Calculated properties

At the r2SCAN+rVV10 level, a neutral In atom on Al's site in clean AlN(0001)-2×2 with Al adatoms (1.00 nm² cell) (remark: its k-points omit Γ, so the gap may be too wide) shows a highest occupied level of the slab (with In in the top atomic layer (a threefold site), relative to vacuum) of -4.50 eV, a lowest unoccupied level of the slab (with In in the top atomic layer (a threefold site), relative to vacuum) of -3.59 eV, a highest occupied level of the slab (with In in the third atomic layer, relative to vacuum) of -4.43 eV and a lowest unoccupied level of the slab (with In in the third atomic layer, relative to vacuum) of -3.06 eV.
According to HSE06//r2SCAN+rVV10, fluorinated bixbyite In2O3(111), with 3.4 bridging F per nm², after replacing 3.4 O per nm² by 2 F each (1.78 nm² cell) (remark: a rebuilt layer, which a real surface needn't reach) has an Ev of the slab relative to E_vac of -8.24 eV and a lowest empty electronic level of the slab, measured from vacuum of -5.48 eV.
At the HSE06-D3(BJ)//r2SCAN+rVV10 level, the δ-ZnCl2(100) surface (simulation cell with a 1.82 nm² cross-section parallel to the surface) shows an Ev of the slab relative to E_vac of -7.83 eV and a lowest empty electronic level of the slab, measured from vacuum of -3.09 eV.
At the r2SCAN+rVV10 level, the etch step HF(g) → F (on 1 Ga) + H (on 1 O) (HF splitting its H-F bond, starting over Ga and O) on clean (010) face of beta-Ga2O3 (computational cell spanning 1.37 nm² in the surface plane) (remark: the surface is metastable, as it has a lower form) shows a highest occupied level of the slab relative to the vacuum level before reaction of -6.44 eV, a vacuum-referenced lowest unoccupied eigenvalue of the slab prior to the step of -4.57 eV and an outward dipole moment of the cell with the products adsorbed, relative to the unreacted surface of -0.15 e Å.
According to HSE06//r2SCAN+rVV10, F adsorbed on clean Si(100)-p(2×2) with tilted dimers, 6.8 atoms/nm² (simulation cell with a 1.18 nm² cross-section parallel to the surface) (remark: r2SCAN+rVV10 missed its lab check on level shifts) has an Ev of the slab relative to E_vac of -7.08 eV and a lowest empty electronic level of the slab, measured from vacuum of -5.41 eV.
At the r2SCAN+rVV10 level, the etch step (*N)3Si(NH2) + HF(g) + H2O(g) → (*N)2SiF(NH2) + *NH + H2O(g) (HF breaking the Si-N back bond, with H2O as the proton's relay) on Si3N4 (amorphous, surface NH2: 4.3 nm⁻², surface NH: 4.3 nm⁻²) (at the silicon atom originally bound to nitrogen at 1.72, 1.75, 1.77 and 1.77 Å, with the 1.77 Å bond being cleaved, 1.16 nm² slab model) (remark: its edge-sharing tetrahedra may be unusually reactive; one patch of a glass that a learned potential made; one site of one small amorphous model; the surface is metastable, as it has a lower form) shows an E_HOMO − E_vac of the slab (after the step, any gaseous product desorbed) of -4.69 eV, a vacuum-aligned lowest unoccupied level of the product slab, free of gaseous products of -0.80 eV and a shift in the out-of-plane dipole per cell relative to the pre-step surface (positive toward vacuum, after reaction and loss of any volatile product) of -0.14 e Å.
At the r2SCAN+rVV10 level, an inhibitor layer of octylphosphonic acid (bound by OctPO3H2 + OH* → PC8H18O3* + H2O) on amorphous SiO2 with 4.1 OH per 100 Å² of surface (1.45 nm² supercell, coverage of 0.7 molecules/nm²) (remark: one patch of a glass that a learned potential made; the slab has a lower form) shows a slab highest occupied molecular orbital (HOMO) energy, E − E_vac of -7.51 eV and an energy of the slab's lowest empty electronic level with the vacuum level at zero of -1.64 eV.
At the r2SCAN+rVV10 level, an inhibitor layer of 1,2,4-triazole (bound by triazole + OH* → C2H2N3* + H2O) on amorphous Al2O3 with 7.2 OH per nm² (1.11 nm² cell, 0.9 molecules per nm²) (remark: one patch of a glass that a learned potential made; sensitive to the site; some protons have moved; the slab has a lower form) shows a slab highest occupied molecular orbital (HOMO) energy, E − E_vac of -6.55 eV and an energy of the slab's lowest empty electronic level with the vacuum level at zero of -1.92 eV.
At the r2SCAN+rVV10 level, monoclinic HfO2(-111) bearing 2.3 terminal and 2.3 bridging OH groups per nm², after uptake of 1.5 HCl per nm² (simulation cell with a 1.31 nm² cross-section parallel to the surface) shows an Ev of the slab relative to E_vac of -7.17 eV and a lowest empty electronic level of the slab, measured from vacuum of -2.47 eV.
According to r2SCAN+rVV10, the etch step (*Ge)3GeCl + H2O(g) + H2O(g) → (*Ge)3Ge(OH) + HCl(g) + H2O(g) (H2O replacing Cl, with a second H2O as the proton's relay) on Ge(111) with a single chlorine atom chemisorbed on each first-layer germanium atom (computational cell spanning 1.25 nm² in the surface plane) (remark: its k-points omit Γ, so the gap may be too wide) has a highest occupied level of the slab relative to the vacuum level before reaction of -6.27 eV, a vacuum-referenced lowest unoccupied eigenvalue of the slab prior to the step of -4.91 eV and an E_HOMO − E_vac of the slab (after the step, any gaseous product desorbed) of -6.22 eV.
According to r2SCAN+rVV10, GaN(0001), with three Cl for every four top Ga atoms (simulation cell with a 1.05 nm² cross-section parallel to the surface) (remark: the polar slab has an unscreened field) has an Ev of the slab relative to E_vac of -7.92 eV and a lowest empty electronic level of the slab, measured from vacuum of -4.89 eV.
According to r2SCAN+rVV10, the etch step *AlBr + HBr(g) → *AlBr-Br + H (on 1 N) (HBr splitting its H-Br bond; once the site has reacted with 1 HBr) on adsorbate-free AlN(10-10) (computational cell spanning 0.93 nm² in the surface plane) has a highest occupied level of the slab relative to the vacuum level before reaction of -6.24 eV and a vacuum-referenced lowest unoccupied eigenvalue of the slab prior to the step of -3.27 eV.
According to r2SCAN+rVV10, the etch step (*C)2SiF2 + HF(g) + H2O(g) → (*C)SiF3 + *CH + H2O(g) (HF breaking the Si-C back bond, with H2O as the proton's relay; once the site has reacted with 1 HF) on 4H-SiC(0001), with one H on each top Si atom (0.98 nm² cell) (remark: on the hexagonally stacked one of this polytype's two terraces) has a highest occupied level of the slab relative to the vacuum level before reaction of -6.38 eV and a vacuum-referenced lowest unoccupied eigenvalue of the slab prior to the step of -3.60 eV.
According to r2SCAN+rVV10, the etch step (*Si)2Ge(OH)2 + H2O(g) + H2O(g) → (*Si)Ge(OH)3 + *SiH + H2O(g) (H2O breaking the Ge-Si back bond, with a second H2O as the proton's relay; once the site has reacted with 1 H2O) on Si0.5Ge0.5(100)-(2×1), with one H on each dimer atom (at the Ge that starts bonded to O at 1.79, O at 1.81, Si at 2.40 and Si at 2.41 Å, whose 2.40 Å bond breaks, 1.22 nm² cell) (remark: its k-points omit Γ, so the gap may be too wide; one random arrangement of the alloy) has a highest occupied level of the slab relative to the vacuum level before reaction of -5.09 eV, a vacuum-referenced lowest unoccupied eigenvalue of the slab prior to the step of -3.40 eV and an E_HOMO − E_vac of the slab (after the step, any gaseous product desorbed) of -5.00 eV.
According to r2SCAN+rVV10, the (01-12)-oriented InF3 surface (simulation cell with a 1.17 nm² cross-section parallel to the surface) has an Ev of the slab relative to E_vac of -9.62 eV and a lowest empty electronic level of the slab, measured from vacuum of -4.87 eV.
According to r2SCAN+rVV10, the reaction Sb (adatom) + P (top layer) → Sb (top layer) + P (adatom) (incorporation of an adatom) on clean InP(110) (1.47 nm² cell) (remark: includes a rearrangement of the surface; its k-points omit Γ, so the gap may be too wide) has a highest occupied level of the slab (with Sb in the top layer, and the P atom that it displaced as an adatom nearby, relative to vacuum) of -5.39 eV and a lowest unoccupied level of the slab (with Sb in the top layer, and the P atom that it displaced as an adatom nearby, relative to vacuum) of -4.42 eV.
At the r2SCAN+rVV10 level, initially bare monoclinic ZrO2(-111), after replacing 0.8 O per nm² by 2 Cl each (1.33 nm² cell) shows an Ev of the slab relative to E_vac of -7.20 eV and a lowest empty electronic level of the slab, measured from vacuum of -3.13 eV.
According to HSE06//r2SCAN+rVV10, hydroxylated anatase-phase TiO2(001) at a terminal OH density of 4.7 nm⁻² (simulation cell with a 1.28 nm² cross-section parallel to the surface) has an Ev of the slab relative to E_vac of -8.77 eV and a lowest empty electronic level of the slab, measured from vacuum of -4.80 eV.
At the r2SCAN+rVV10 level, amorphous-state HfOF2 (simulation cell with a 1.39 nm² cross-section parallel to the surface) (remark: one site of one small amorphous model) shows an Ev of the slab relative to E_vac of -8.98 eV and a lowest empty electronic level of the slab, measured from vacuum of -3.72 eV.
According to HSE06//r2SCAN+rVV10, initially bare wurtzite ZnO(10-10) after replacing 0.7 O per nm² by 2 Cl apiece (simulation cell with a 1.34 nm² cross-section parallel to the surface) has an Ev of the slab relative to E_vac of -7.05 eV and a lowest empty electronic level of the slab, measured from vacuum of -4.48 eV.
According to r2SCAN+rVV10, a neutral P atom on N's site in H-covered AlN(0001)-2×2 with N adatoms (calculated in a cell of 1.00 square nanometers) (remark: its k-points omit Γ, so the gap may be too wide) has a highest occupied level of the slab (with P in an adatom's place, relative to vacuum) of -5.93 eV, a lowest unoccupied level of the slab (with P in an adatom's place, relative to vacuum) of -2.22 eV, a highest occupied level of the slab (with P in the second atomic layer, relative to vacuum) of -6.05 eV and a lowest unoccupied level of the slab (with P in the second atomic layer, relative to vacuum) of -1.82 eV.